{"compound": "NiRh2ScB", "space_group": "P4/mmm, no. 123", "system": "(110) biaxial strain, ε = -3%", "method": "TM", "calculated bandgap energy [eV]": 0.00}
{"compound": "IrCu2Ti", "space_group": "Pmm2, no. 25", "method": "TM", "calculated bandgap energy [eV]": 0.00}
{"compound": "SiGe3O8", "space_group": "P2/m", "method": "r2SCAN+rVV10", "calculated bandgap energy [eV]": 3.23}
{"compound": "Ir3Rb2CsS6", "space_group": "Cm, no. 8", "method": "HSE06", "calculated bandgap energy [eV]": 2.33}
{"compound": "LiInAs", "space_group": "P-3m1", "system": "on the lattice of LiInP", "method": "HSE12", "calculated bandgap energy [eV]": 0.90}
{"compound": "Ti2HfMg3N6", "space_group": "C2/m, no. 12", "method": "WC", "calculated bandgap energy [eV]": 0.53}
{"compound": "InAgSe2O8", "space_group": "C2/m, no. 12", "method": "r2SCAN0", "calculated bandgap energy [eV]": 3.87}
{"compound": "In4CdP4Se", "space_group": "R3m, no. 160", "system": "+3.6% [1-100]/[11-20] shear strain", "method": "HSE06", "calculated bandgap energy [eV]": 1.10}
{"compound": "AlSb", "space_group": "F-43m", "system": "+2% biaxial strain in the (111) plane, other dimensions held", "method": "GLLB-SC", "calculated bandgap energy [eV]": 1.84, "lab value": "unstrained AlSb (zincblende, F-43m): band gap 1.6 eV (0 K)"}
{"compound": "Pt3BaSi2", "space_group": "P6/mmm, no. 191", "method": "HSE06", "calculated bandgap energy [eV]": 0.00}
{"compound": "L21 AlFeCo2", "method": "PBEsol", "calculated bandgap energy [eV]": 0.00}
{"compound": "mercuric cyanamide", "space_group": "P2_1/c, no. 14", "system": "(010) biaxial strain, ε = -1.5%", "method": "r2SCAN+SOC", "calculated bandgap energy [eV]": 2.15}
{"compound": "ZrV5O3", "space_group": "P31m", "method": "optB88-vdW+SOC", "calculated bandgap energy [eV]": 0.00}
{"compound": "wurtzite boron nitride", "system": "+2.25% [1-100]/[11-20] shear strain", "method": "HSE06", "calculated bandgap energy [eV]": 6.43, "lab value": "unstrained BN (h-BN, P63/mmc): band gap 5.9 eV (approximate)"}
{"compound": "LaCo2PbSi", "space_group": "I4mm", "method": "HSE06", "calculated bandgap energy [eV]": 0.00}
{"compound": "InRbS2", "space_group": "I-4m2, no. 119", "method": "HSE06", "calculated bandgap energy [eV]": 2.67}